DFT results

formula, space group, case, theory, remark, result
Ga5BSb6, Pmm2, -, HSE06, -, calculated E_gap 0.69 eV
MoPt4, I4/m, -, PBEsol, -, electronic density of states near the Fermi level (within about 0.4 eV) 0.892 states/eV per atom
LaPd2Sb, R-3m, -, PET-OMAD-S (machine-learned potential), -, ΔE_f -0.88 eV per atom
Cu3Au-type Mn3Ge, -, "(001) biaxial strain, ε = +2%", PBEsol, -, min. optical phonon freq. at Γ (imag. as negative) 185.3 cm^-1
Cs3RbMg4Bi4, I4mm, -, PBEsol, -, longitudinal sound speed in the polycrystalline material 2.461 km s⁻¹; polycrystalline shear wave velocity 1.438 km s⁻¹; Debye temperature from elastic constants 142.6 K
BeCu2SnTe4, I-4, -, HSE06, -, calculated E_gap 0.89 eV
Pd2Te, P63/mmc, -, SOGGA, -, ΔE_f -0.25 eV per atom
ordered Cs1.5Rb0.5Se, P-4m2, -, optPBE-vdW, -, Debye temperature from elastic constants 106.0 K
Ta3W5, Im-3m, -, EAM (force field), without LO-TO splitting, highest Γ-point phonon frequency 213 cm^-1
Sc2Al3Ge, R-3m, -, r2SCAN+SOC, -, electronic density of states near the Fermi level (within about 0.2 eV) 0.334 states/eV per atom
Y2Rh4AlGa3, Amm2, -, PBEsol, -, ΔE_f -0.82 eV per atom
PtGa, P63/mmc, -, LDA, -, electronic density of states near the Fermi level (within about 0.2 eV) 0.234 states/eV per atom
Ir7Cu, Fm-3m, at the lattice parameters of Pt7Cu, HSE12+SOC, -, calculated E_gap 0.00 eV
La2AuO2, I4/mmm, -, PBEsol, -, room-temperature resistivity 24.6 μΩ-cm
ordered Cd0.5Zn0.5Te, Cm, -, SevenNet-0 (machine-learned potential), -, ΔE_f -0.48 eV per atom
KAlS2, Ama2, -, HSE06, -, volume 30.4 A^3/atom
ordered MgBr0.5I1.5, Pm, -3% strain applied along the [010] axis, HSE06+D3, -, distance from Mg to its farthest first-shell neighbor 2.933 Å; average lateral strain 0.683 %
V6CuAg3, Amm2, -, N12, -, ΔE_f 0.18 eV per atom
ordered Ba0.5Ca0.5Se, P63/mmc, -, HSE12+SOC, -, min. optical phonon freq. at Γ (imag. as negative) 52.24 cm^-1
TaW3, Immm, -, HSE06, -, electronic density of states near the Fermi level (within about 0.2 eV) 0.301 states/eV per atom; average electron speed at the Fermi level 8.599 10⁵ m/s
Hg3Zn4Se7, R3, -, HSE06, -, calculated E_gap 1.13 eV
ZrNbZn, I4mm, -, r2SCAN+SOC, doubtful, electronic density of states near the Fermi level (within about 0.2 eV) 0.962 states/eV per atom; average electron speed at the Fermi level 2.976 10⁵ m/s
TiVAlN, P-6m2, -, r2SCAN, -, room-temperature resistivity 44.5 μΩ-cm
MgIrAgIn, F-43m, -, AM05, -, electronic density of states near the Fermi level (within about 0.2 eV) 0.397 states/eV per atom; average electron speed at the Fermi level 7.961 10⁵ m/s